compound, system, functional, remark, result
a-HfO2 with an OH site density of 6.7 sites/nm², "reaction O-H* + SiMe2(nOct)(NMe2) → O-SiMe2(nOct)* + HNMe2 (SiMe2(nOct)(NMe2) = (dimethylamino)dimethyl(octyl)silane), slab cell with a surface area of 2.39 nm²", ωB97M-V//r2SCAN+rVV10, not checked against measurements; one patch of a glass that a learned potential made, "energy of the adsorbed products relative to the separated reactants -2.00 eV; overall reaction energy, separated reactants to separated products -1.27 eV; energy of desorption of the volatile product 0.72 eV"
bare TiN(100), "reaction [C8H17O3P]H* + MoCl5 → [C8H17O3P]MoCl4* + HCl at a full inhibitor layer of octylphosphonic acid (bound by OctPO3H2 → PC8H18O3* + ½ H2; 5.0 per nm²), less one molecule per cell,, 1.78 nm² cell", optB88-vdW//r2SCAN+rVV10, not checked against measurements, energy of the adsorbed products relative to the separated reactants -0.62 eV